Computed values

Zr2TiO6 [P21/c] / DD-RSH-CAM with spin-orbit coupling / calculated band gap 5.81 eV
CsGeVS5 [P-1], elements: metals / r2SCAN meta-GGA / energy of the cheapest swap of two unlike atoms 0.71 eV